Simulation summary

Calculations on LiSbB2O6 (space group P6_3/m, no. 176) with DFT (PBEsol) yield a net magnetic moment μ of 0.00 μ_B/atom.
With r2SCAN meta-GGA, we obtain for V2OF3 (space group Cmcm, no. 63) (remark: the magnetic order is undecided) a maximum on-site magnetic moment of 1.90 μ_B, a magnetization of 0.84 T, a magnitude of the spin polarisation of the Fermi-level density of states of 100 % and an energy by which FM order is favored over the best competing order of 0.0 meV per magnetic atom.
Calculations on RuSrKO4 (space group P4/nmm, no. 129) with r2SCAN meta-GGA yield a maximum on-site magnetic moment of 1.29 μ_B, a magnetization of 0.00 T and an energy by which FM order is favored over the best competing order of -91 meV per magnetic atom.
With r2SCAN meta-GGA, we obtain for FeNa2SiSe4 (space group I-4, no. 82) an E_form of -0.82 eV atom⁻¹.